Calculated properties

formula; symmetry; case; functional; largest spin moment on one atom [μB]
Co2Ge3O8; C2/m; (100) surface, 9.5 Å film; HISS; 2.681